[PET-OMAD-S (machine-learned potential)] ZnSnN2 (Pca21, no. 29): total energy with respect to the Pna21-ordered phase = 73.53 meV atom⁻¹
[PW91] ZnGeN2 (Pmc21, no. 26): total energy with respect to the Pna21-ordered phase = 25.30 meV atom⁻¹